Computed values

[r²SCAN+rVV10//rev-vdW-DF2] Ni(NO)(ads) → Ni(ads) + NO(ads) on NiSi(111) with mixed Ni/Si termination (remark: the same calculation in rev-vdW-DF2 missed its lab check; the surface itself rearranges): E_a from the adsorbed reactant = 0.40 eV
[optB88-vdW//rev-vdW-DF2] dissociation of adsorbed N2H4 into adsorbed NH2NH and H on CH2CHCH2-precovered Rh(111) (3.0 CH2CHCH2 per nm²), slab cell with a surface area of 1.01 nm² (remark: the same calculation in rev-vdW-DF2 missed its lab check on clean surfaces' barriers): E_a from the adsorbed reactant = 0.73 eV, E_a of the reverse step, with the products adsorbed apart as the reference = 1.07 eV, coverage-induced shift of the transition-state energy from its clean-surface value, both relative to the gas phase = 0.36 eV
[optB88-vdW//rev-vdW-DF2] elementary step CCHCHC(C)C* + * → CCHCHCC* + C* on Ru(0001) (remark: the same calculation in rev-vdW-DF2 missed its lab check): E_a from the adsorbed reactant = 0.90 eV
[optB88-vdW//rev-vdW-DF2] TiCl3* dissociation to TiCl2* + Cl* over Si-terminated TiSi(210) (lattice constants b < c < a) (remark: the same calculation in rev-vdW-DF2 missed its lab check): E_a from the adsorbed reactant = 0.64 eV
[optB88-vdW//rev-vdW-DF2] the reaction acac* → CH3C(O)CHC(CH2)O* + H* on Si-terminated IrSi(011) (axes b < a < c), acac: acetylacetonate (remark: the same calculation in rev-vdW-DF2 missed its lab check): E_a from the adsorbed reactant = 0.34 eV
[r²SCAN+rVV10//rev-vdW-DF2] loss of one I atom from adsorbed SiCl3I to the surface, forming SiCl3* and I*, on Si-terminated MoSi2(112) in the tetragonal phase (remark: the same calculation in rev-vdW-DF2 missed its lab check): E_a from the adsorbed reactant = 0.50 eV, saddle-point energy with respect to the gaseous reactant = -0.04 eV
[rev-vdW-DF2] the reaction CH3CH2I* → CH2CH2I* + H* on Mo(110) precovered with 2.7 CH2CHCH2 per nm², 1.12 nm² cell (remark: this method missed its lab check on clean surfaces' barriers; the barrier may be too high, as the path starts above the reactants' lowest state; the saddle is mainly another motion than the bond's breaking; further bonds break past the saddle): E_a from the adsorbed reactant = 0.37 eV, E_a of the reverse step, with the products adsorbed apart as the reference = 0.30 eV
[RPBE//rev-vdW-DF2] reaction COH* → OH* + C* on N-terminated ε-TaN(10-11): E_a from the adsorbed reactant = 0.77 eV
[r²SCAN+rVV10//rev-vdW-DF2] reaction CoCp(CO)2* → CoCp(CO)* + CO* on Co/Si-terminated CoSi(100) (remark: the same calculation in rev-vdW-DF2 missed its lab check; the slab's lower magnetic state isn't used): E_a from the adsorbed reactant = 0.32 eV, saddle-point energy with respect to the gaseous reactant = -2.18 eV
[RPBE//rev-vdW-DF2] Ir(CH2CHCH2)(CO)3* dissociation into Ir(CH2CHCH2)(CO)2* and CO* on Ir(111) (remark: a bond is so stretched that an adsorbate may be little more than its pieces; a ligand is bound by another atom than usual; it probably has a faster way to split): E_a from the adsorbed reactant = 0.00 eV
[r²SCAN+rVV10//rev-vdW-DF2] dissociation of adsorbed SiH3CH3 into adsorbed CH3 and SiH3 on Si-terminated C49 TiSi2(021) (lattice parameters a < c < b) (remark: the same calculation in rev-vdW-DF2 missed its lab check): E_a from the adsorbed reactant = 1.51 eV, saddle-point energy with respect to the gaseous reactant = 1.18 eV
[optB88-vdW//rev-vdW-DF2] reaction AlCpCl* → AlCl* + (Cp)* on Al/Rh-terminated RhAl(110) (remark: the same calculation in rev-vdW-DF2 missed its lab check): E_a from the adsorbed reactant = 0.23 eV
[optB88-vdW//rev-vdW-DF2] reaction SiN(CH3)2* → N(CH3)2* + Si* on Si-terminated PtSi(011) (axes b < a < c) (remark: the same calculation in rev-vdW-DF2 missed its lab check): E_a from the adsorbed reactant = 0.19 eV
[optB88-vdW//rev-vdW-DF2] surface reaction CHNH2_ads → NH2_ads + CH_ads on TaSi2(10-12), Si termination (remark: the same calculation in rev-vdW-DF2 missed its lab check; the surface itself rearranges): E_a from the adsorbed reactant = 0.95 eV
[RPBE//rev-vdW-DF2] the reaction AlHI* → AlI* + H* on Al/Ni-terminated NiAl(110): E_a from the adsorbed reactant = 0.08 eV
[optB88-vdW//rev-vdW-DF2] the reaction CH3CHCHC* → CH2CHCHC* + H* on Al/Ir-terminated IrAl(110) (remark: the same calculation in rev-vdW-DF2 missed its lab check): E_a from the adsorbed reactant = 0.65 eV
[rev-vdW-DF2] elementary step CH3C(N)NC(CH2)CH2O* + * → CH3C(N)NC(CH2)CH2* + O* on Cu(111) (remark: this method missed its lab check): E_a from the adsorbed reactant = 0.95 eV
[r²SCAN+rVV10//rev-vdW-DF2] CHNH2* dissociation to CNH2* and H* on the Mo/N termination of β-Mo2N(001) (remark: the same calculation in rev-vdW-DF2 missed its lab check): E_a from the adsorbed reactant = 0.28 eV